DFT results

LaRu2Al2B (P4/mmm) / r²SCAN / formation energy -0.7 eV per atom
rhombohedral CuNa3F6 (R-3, No. 148) / r2SCAN+U+rVV10 / formation energy -2.5 eV per atom
HfTa3C2 (P-3m1) / r²SCAN / formation energy -0.7 eV per atom
orthorhombic V3La5O7S6 (Pmmn, No. 59) / r²SCAN / formation energy -2.8 eV per atom
tetragonal AlCuSiSe4 (I-4, No. 82) / HSE06 / formation energy -0.7 eV per atom
orthorhombic MoScO4 (Pbcn, No. 60) / r2SCANh / formation energy -2.8 eV per atom
monoclinic ZnGeAsP (Cc, No. 9) / r²SCAN / formation energy -0.3 eV per atom
Mo2Te3Se (P3m1) / r2SCAN+rVV10 / formation energy -0.4 eV per atom
Ba2CoSi2O7 (P-421m) / r²SCAN / formation energy -2.9 eV per atom
Sn3Sb4 (R-3m) / r2SCAN+rVV10 / formation energy 0.0 eV per atom
orthorhombic CaSiSbP (I212121, No. 24) / r²SCAN / formation energy -0.5 eV per atom
cubic TaNdRa2O6 (Fm-3m, No. 225) / r²SCAN / formation energy -3.3 eV per atom
ZrTi2O6 (P1) / r2SCAN+U / formation energy -3.5 eV per atom
PbFe3(PO4)(SO4)(OH)6 (R3m) / r2SCAN+U / formation energy -1.6 eV per atom
η-Ti3N2 (R-3m, No. 166) / r²SCAN / formation energy -1.7 eV per atom
tetragonal Sn4LiTe5 (I4/mmm, No. 139) / r2SCAN+rVV10 / formation energy -0.4 eV per atom
YIn7Ga24O48 (Cm) / B3LYP / formation energy -1.9 eV per atom
trigonal MnLaSbO6 (P312, No. 149) / HSE06 / formation energy -2.2 eV per atom
tetragonal SnPbMg2P4 (I-4, No. 82) / r²SCAN / formation energy -0.3 eV per atom
Cd2SnSiN4 (Pmn21) / r²SCAN / formation energy -0.3 eV per atom
orthorhombic CoSmGe2 (Cmcm, No. 63) / r²SCAN / formation energy -0.6 eV per atom
orthorhombic CuCaSi2 (Cmcm, No. 63) / r²SCAN / formation energy -0.4 eV per atom
tetragonal Zn3P2S8 (P-4n2, No. 118) / r²SCAN / formation energy -0.6 eV per atom
monoclinic Sn2MnLu (P21/m, No. 11) / r²SCAN / formation energy -0.2 eV per atom
rhombohedral InSiSe3 (R-3, No. 148) / HSE06+D3 / formation energy -0.6 eV per atom
Ba4Au7SbF32 (P1) / r²SCAN / formation energy -2.2 eV per atom
orthorhombic Zr2HfN (C2221, No. 20) / r²SCAN / formation energy -1.0 eV per atom
tetragonal AlCd2AgSe4 (I-42m, No. 121) / r2SCAN+rVV10 / formation energy -0.7 eV per atom
tetragonal BaO2 (I4/mmm) / r²SCAN / formation energy -2.1 eV per atom; vs measured: formation enthalpy = -634.3 kJ/mol, or -2.191 eV/atom (single crystal, 298 K)
orthorhombic NiSmSi2 (Cmcm, No. 63) / r²SCAN / formation energy -0.9 eV per atom
triclinic ordered Hf0.25Zr1.75MoO12P2 (P1, No. 1) / HSE06 / formation energy -2.8 eV per atom
CuAlSnS4 (Imma) / r2SCAN+rVV10 / formation energy -0.8 eV per atom